DFT results

[WC] Pb₂GeSe₄ (P2₁/m, no. 11) (remark: doubtful: it includes the strain energy of another functional's geometry): formation energy from the elements = -0.4 eV per atom
[AM05] CsKLaBiSe₄ (P2/m, no. 10): formation energy from the elements = -1.3 eV per atom